Within HSEsol, Ca1 Mn2 Sb2 (P-3m1, #164) (at 6 GPa) is found to have a magnetization M of 0.00 μB per atom.
Fe3 Si1 Sn1 (R3m, #160) was studied in DFT-PBE, where its magnetization M equals 1.09 μB per atom.
Experiment gives Ni (bcc, Im-3m) a saturation moment per atom of 0.52 μB (film, grown on GaAs(100), thickness up to 3.5 nm). Within DFT-r2SCAN, body-centered cubic Ni is found to have a magnetization M of 0.62 μB per atom.
Within TPSS, Co1 Fe2 Pt1 (Cmmm, #65) (on the lattice of Fe2CoNi) is found to have a magnetization M of 1.66 μB per atom.
Within PBE+U, Co1 Cr1 F7 Tl2 (Imma, #74) is found to have a magnetization M of 0.27 μB per atom.
Within DFT-PBEsol, Au1 Fe1 (R-3m, #166) is found to have a magnetization M of 1.44 μB per atom.
O1 S1 V1 (Cmmm, #65) was studied in DFT-PBEsol, where its magnetization M equals 0.31 μB per atom.
Within DFT-PBE, a 2D sheet of Ge1 Se8 V3 (+2.4% biaxial strain in its plane) is found to have a magnetization M of 0.06 μB per atom.
Ni2 Pd1 (P-3m1, #164) was studied in DFT-PBE, where its magnetization M equals 0.56 μB per atom.
B1 CeS (on the lattice of LaS) was studied in DFT-r2SCAN, where its magnetization M equals 0.59 μB per atom.
Hf1 S4 V1 (C2/m, #12) (spins alternating (010) planes) was studied in HSEsol, where its magnetization M equals 0.01 μB per atom.
Co8 Cu2 Ta1 Ti1 (R3m, #160) was studied in DFT-r2SCAN (remark: doubtful), where its magnetization M equals 0.86 μB per atom.